Simulation summary

Formula & Symmetry & Case & Method & Remark & Result \\
\hline
4H-SiC & P63mc & Tc on Si's site, 4H polytype, charge +1, spin 1, on the quasi-cubic site of Si, about C3v symmetry, nucleus: C with 4 Si at 1.88 to 1.89 Å, 4.81 Å from the atom with the most spin, mean of 3 alike & r²SCAN on HSE06 geometries & - & spin-up minus spin-down electron count in the atom's Voronoi cell 0.005 electrons \\
c-elemental silicon & - & In-S pair (InSi–SSi), charge 0, spin 1/2, about C3v symmetry, nucleus: Si with 4 Si at 2.36 Å, 4.49 Å from the atom with the most spin, mean of 3 alike & DFT-HSE06 & probably depends on the cell's size & spin-up minus spin-down electron count in the atom's Voronoi cell 0.001 electrons; N$_s$↑ − N$_s$↓ in the atom's PAW sphere 0.001 electrons \\
hafnium(IV) oxide & Pca2$_1$ & Ta-Y pair (TaHf–YHf), charge -1, spin 1/2, about C1 symmetry, nucleus: Y with 7 O at 2.19 to 2.35 Å, part of the defect, 3.7 Å from the atom with the most spin & PBEsol on HSE06 geometries & the electron may be partly the host's own & spin-up minus spin-down electron count in the atom's Voronoi cell 0.001 electrons \\
wurtzite aluminium nitride & - & Zr substituting for Al (ZrAl), charge 0, spin 1/2, about Cs symmetry, nucleus: Zr with 5 N at 2.06 to 2.74 Å, part of the defect and with the most spin & DD-PBE0 on HSE06 geometries & - & spin-up minus spin-down electron count in the atom's Voronoi cell 0.605 electrons \\
wurtzite GaN & P63mc & As on N's site next to Mn on Ga's site, charge 0, spin 2, about C3v symmetry, nucleus: Mn with 3 N at 1.99 to 2.00 Å and 1 As at 2.31 Å, part of the defect and with the most spin & DFT-HSE06 & - & spin-up minus spin-down electron count in the atom's Voronoi cell 3.965 electrons; N$_s$↑ − N$_s$↓ in the atom's PAW sphere 0.029 electrons; N$_p$↑ − N$_p$↓ in the atom's PAW sphere 0.056 electrons; atomic d spin population ρ$_d$ (PAW sphere) 3.780 electrons \\
zinc-blende gallium monophosphide & F$\bar{4}$3m & Pt substituting for Ga (PtGa), charge -2, spin 1/2, about Cs symmetry, nucleus: P with 1 Pt at 2.32 Å and 3 Ga at 2.33 to 2.34 Å, 2.32 Å from the atom with the most spin & r²SCAN on HSE06 geometries & - & spin-up minus spin-down electron count in the atom's Voronoi cell 0.199 electrons \\
m-zirconium(IV) oxide & - & Hf-O pair (Hf$_{\mathrm{Zr}}$–O$_{\mathrm{i}}$), charge +1, spin 1/2, about C1 symmetry, nucleus: Hf with 8 O at 2.04 to 2.81 Å, part of the defect, 2.81 Å from the atom with the most spin & DFT-HSE06 & this charge is never the stable one & spin-up minus spin-down electron count in the atom's Voronoi cell -0.002 electrons; N$_p$↑ − N$_p$↓ in the atom's PAW sphere 0.001 electrons; atomic d spin population ρ$_d$ (PAW sphere) -0.004 electrons \\
hafnium zirconate & Pc & La-W pair (LaZr–WHf), polar orthorhombic phase, Hf and Zr in alternate (001) planes, charge -3, spin 1, about C1 symmetry, nucleus: Hf with 7 O at 2.06 to 2.24 Å, 3.34 Å from the atom with the most spin & PBEsol on HSE06 geometries & - & spin-up minus spin-down electron count in the atom's Voronoi cell 0.030 electrons \\
α-Al2O3 & R-3c & Mn on Al's site, charge 0, spin 2, about C1 symmetry, nucleus: Al with 6 O at 1.85 to 1.97 Å, 2.81 Å from the atom with the most spin & DFT-HSE06 & - & spin-up minus spin-down electron count in the atom's Voronoi cell 0.002 electrons; N$_s$↑ − N$_s$↓ in the atom's PAW sphere 0.001 electrons \\
hafnon (hafnium(IV) silicate) & - & F-Si pair (FO–SiHf), charge 0, spin 1/2, about C1 symmetry, nucleus: Hf with 8 O at 2.05 to 2.30 Å, 3.17 Å from the atom with the most spin & DFT-HSE06 & - & spin-up minus spin-down electron count in the atom's Voronoi cell 0.000 electrons; atomic d spin population ρ$_d$ (PAW sphere) -0.001 electrons \\
rutile tin(IV) oxide & - & Ca substituting for Sn (CaSn), charge 0, spin 1, about C2v symmetry, nucleus: Sn with 6 O at 2.00 to 2.13 Å, 2.13 Å from the atom with the most spin, mean of 2 alike & DD-PBE0 on HSE06 geometries & - & spin-up minus spin-down electron count in the atom's Voronoi cell -0.006 electrons \\
zinc-blende indium monophosphide & - & O-vacancy pair (OP–VIn), charge -1, spin 1/2, about Cs symmetry, nucleus: P with 3 In at 2.51 to 2.53 Å, 3.98 Å from the atom with the most spin, mean of 2 alike & r²SCAN on HSE06 geometries & - & spin-up minus spin-down electron count in the atom's Voronoi cell 0.032 electrons \\